α-cristobalite SiO2(101), 4.9 ≡Si–OH per nm², one impact of a neutral 25 eV Ar atom, perpendicular impact on a slab at 0 K, lateral offsets of 0.60 Å from H lying 0.1 Å above the uppermost host atom and 1.31 Å from O lying 0.3 Å below it, depth positive below that atom by r²SCAN molecular dynamics (remark: one trajectory, not a mean) -> depth of the projectile (at 33.9 fs) 0.16 Å, depth of the projectile (at 42.4 fs) 0.73 Å, depth of the projectile (at 63.4 fs) 1.80 Å, depth of the projectile (at 94.3 fs) 2.92 Å, depth of the projectile (at 137.4 fs) 4.07 Å, depth of the projectile (at 218 fs) 3.93 Å
rearranged amorphous Si3N4 with NH2 and NH groups, one impact of a neutral 50 eV Ar atom, angle of incidence 75° (normal = 0°), 0.93 Å from H 0.8 Å below the top and 1.55 Å from N 1.4 Å below the top, 0 K, depth below the topmost host atom, negative for positions above it by r²SCAN molecular dynamics (remark: one trajectory, not a mean; a learned potential made the glass) -> depth of the projectile (at 0.8 fs) -0.89 Å, depth of the projectile (at 5 fs) -0.72 Å, depth of the projectile (at 9.2 fs) -0.55 Å, depth of the projectile (at 13.4 fs) -0.39 Å, depth of the projectile (at 17.8 fs) -0.25 Å, depth of the projectile (at 18.6 fs) -0.23 Å
bare amorphous Al2O3, one impact of a neutral 25 eV Ar atom, θi = 0°, aim point 0.1 Å off the centre of the largest gap between the top atoms, impact parameters 0.60 Å to O (1.6 Å below the top) and 1.78 Å to Al (1.7 Å below the top), T = 0 K, depth zero at the host's topmost atom and positive inward by r²SCAN molecular dynamics (remark: one trajectory, not a mean; a learned potential made the glass) -> depth of the projectile (at 1.2 fs) -1.72 Å, depth of the projectile (at 7.1 fs) -1.07 Å, depth of the projectile (at 13.1 fs) -0.42 Å, depth of the projectile (at 19.6 fs) 0.21 Å, depth of the projectile (at 21.2 fs) 0.34 Å, depth of the projectile (at 29.7 fs) 0.84 Å
1L-MoS2, one impact of a neutral 50 eV Ar atom, incident axis tilted 75° from the surface normal, two top-layer S atoms 1.18 and 0.63 Å off axis, slab T = 0 K, depth from the top host atom (+ below, − above) by r²SCAN molecular dynamics (remark: one trajectory, not a mean) -> depth of the projectile (at 25.9 fs) -2.64 Å, depth of the projectile (at 30.1 fs) -2.48 Å, depth of the projectile (at 55.6 fs) -1.76 Å, depth of the projectile (at 61.7 fs) -1.71 Å, depth of the projectile (at 73.4 fs) -1.89 Å, depth of the projectile (at 95.6 fs) -2.69 Å
bare amorphous InGaZnO4, one impact of a neutral 5 eV Cl atom, incidence along the normal, b = 1.69 Å to O at the top and b = 0.10 Å to In at depth 1.2 Å below the top, aimed 0.1 Å from the highest In atom, slab at 0 K, depths referenced to the host's highest atom, positive below, negative above by r²SCAN molecular dynamics (remark: one trajectory, not a mean; a learned potential made the glass) -> depth of the projectile (at 1.3 fs) -2.93 Å, depth of the projectile (at 13.1 fs) -2.30 Å, depth of the projectile (at 24.6 fs) -1.67 Å, depth of the projectile (at 36.4 fs) -1.04 Å, depth of the projectile (at 47.5 fs) -0.66 Å, depth of the projectile (at 64.3 fs) -0.93 Å
Mo(110)-(2×1)-O, 0.5 ML O in threefold hollow sites, one impact of a neutral 25 eV Kr atom, incident along the normal, on a line that passes 0.97 Å from Mo 0.1 Å below the top and 1.70 Å from Mo at the top, slab at 0 K, depths below the host's highest atom, negative above it by r²SCAN molecular dynamics (remark: one trajectory, not a mean) -> depth of the projectile (at 54.9 fs) -0.96 Å, depth of the projectile (at 87.9 fs) -1.27 Å, depth of the projectile (at 114.9 fs) -1.83 Å, depth of the projectile (at 141.9 fs) -2.45 Å, depth of the projectile (at 189.9 fs) -3.61 Å, depth of the projectile (at 213.9 fs) -4.19 Å
clean Si0.5Ge0.5(100) with the p(2×2) buckled-dimer reconstruction, one impact of a neutral 50 eV Ar atom, 0° incidence, aimed 0.1 Å from the midpoint of the widest opening between the uppermost atoms, line of flight 0.51 Å from a Ge atom lying 2.9 Å beneath the top and 1.52 Å from another Ge atom lying 4.3 Å beneath the top, T_slab = 0 K, at the force maximum on the projectile by r²SCAN molecular dynamics (remark: the slab is thin for this impact; one trajectory, not a mean) -> depth of the projectile (below the host's highest atom, negative above it) 1.84 Å
1L-WSe2, one impact of a neutral 25 eV H atom, along the surface normal, aim point offset 0.1 Å from the uppermost W atom, line of flight 1.84 Å from a top-layer Se and 1.87 Å from a second top-layer Se, substrate at 0 K, depths positive below the host's highest atom, negative above by r²SCAN molecular dynamics (remark: one trajectory, not a mean) -> depth of the projectile (at 0.1 fs) -2.56 Å, depth of the projectile (at 1 fs) -1.93 Å, depth of the projectile (at 1.9 fs) -1.30 Å, depth of the projectile (at 2.9 fs) -0.67 Å, depth of the projectile (at 3.8 fs) -0.04 Å, depth of the projectile (at 4.7 fs) 0.58 Å
initially adsorbate-free p(2×2) asymmetric-dimer Si(100) slab with F added at an areal density of 13.5 nm⁻², one impact of a neutral 25 eV He atom, perpendicular impact on a slab at 0 K, lateral offsets of 0.72 Å from F lying 1.0 Å above the uppermost host atom and 1.81 Å from Si lying 0.2 Å below it, depth positive below that atom by r²SCAN molecular dynamics (remark: one trajectory, not a mean) -> depth of the projectile (at 77.1 fs) -3.98 Å
pristine monoclinic HfO2(-111), one impact of a neutral 25 eV Ar atom, angle of incidence 75° (normal = 0°), 1.67 Å from Hf 0.9 Å below the top and 1.94 Å from O 0.4 Å below the top, 0 K, depth below the topmost host atom, negative for positions above it by r²SCAN molecular dynamics (remark: one trajectory, not a mean) -> depth of the projectile (at 170.4 fs) -3.45 Å
bare TiN(100), one impact of a neutral 15 eV Ar atom, incident along the normal, aimed at a point 0.1 Å from the highest Ti atom, on a line that passes 0.10 Å from Ti 0.2 Å below the top and 0.10 Å from N 2.2 Å below the top, slab at 0 K, depths below the host's highest atom, negative above it by r²SCAN molecular dynamics (remark: one trajectory, not a mean) -> depth of the projectile (at 59.7 fs) -1.72 Å, depth of the projectile (at 79.3 fs) -2.37 Å, depth of the projectile (at 99 fs) -3.06 Å, depth of the projectile (at 115.8 fs) -3.67 Å, depth of the projectile (at 132.6 fs) -4.27 Å, depth of the projectile (at 152.3 fs) -4.96 Å